DFT results

Calculations on TiMnIrSn (space group No. 216) with PBEsol+DMFT yield a largest paramagnetic-state d-shell local moment at long times of 0.309 μ_B and a largest equal-time local magnetic moment of any d shell of 1.883 μ_B.
With HSE06+D3(BJ), we obtain for a neutral S antisite on the Sn site (site 2 of 2) in Zr₂Sn₃S₁₀ (space group No. 164) (45-atom cell, from the pure elements) (remark: doubtful: it includes the strain energy of another functional's geometry) a formation enthalpy of 3.75 eV.
Calculations on ordered PbS₀.₆₂₅Se₀.₃₇₅ (space group No. 8) with PBE0 yield a theoretical largest energy gap near the Fermi level of 1.357 eV and a theoretical energy gap between occupied and unoccupied states of 1.357 eV.
Calculations on a (101)-oriented IrIn₂ surface (space group No. 140) (12.8 Å film) with LDA yield a vacuum work function of 4.52 eV.
Calculations on Hf₂ZrTiGe₄O₁₆ (space group No. 25) with r²SCAN yield a formation energy of -2.70 eV atom⁻¹.
With SevenNet-0 (machine-learned potential), we obtain for Ba₂SrMg₃O₆ (space group No. 5) a Voigt–Reuss–Hill shear modulus of 37.26 GPa, a VRH Young's modulus of 96.19 GPa, a highest phonon frequency at q = 0 for the cell used in the calculation of 605.5 1/cm, an enthalpy of mixing ΔH_mix from the P3121 end members BaMgO₂ and SrMgO₂ of 4.239 meV/atom, a Voigt-Reuss-Hill Poisson ratio ν_VRH of 0.291 and an isotropic aggregate V_P of 5.408 km/s.
Calculations on Ta4W5 (space group P-3m1) with EAM (force field) (remark: without LO-TO splitting) yield a highest optical phonon frequency at Γ of 187 1/cm.
With PBEsol, we obtain for Y₅Rh₂Pt (space group No. 69) a density of states within about 0.4 eV of the Fermi energy of 0.842 states/eV per atom.
With GAM, we obtain for USiSe (space group No. 139) a density of states within about 0.4 eV of the Fermi energy of 1.548 states/eV per atom, a spin polarization near the Fermi level of 77.30 % and a largest on-site spin moment of 2.066 μ_B.
Calculations on Ti₂RuAl₃ (space group No. 194) with HSE06 yield a density of states within about 0.4 eV of the Fermi energy of 0.577 states/eV per atom.
With r²SCAN, we obtain for YInI6 (space group C2) (remark: doubtful: it includes the strain energy of another functional's geometry) a formation energy of -1.31 eV atom⁻¹.
Calculations on a Se substitutional on S (site 2 of 3) in ZrS₂ (space group No. 12) (4.17% Se) with HSE06 yield a unit cell dimension a of 18.80 angstrom, a lattice parameter b of 3.708 angstrom, a c-axis length of 6.018 angstrom, an average distance from the impurity site to the 3 nearest atoms of 2.673 angstrom and a ΔV_atom/V_atom of 0.347 %.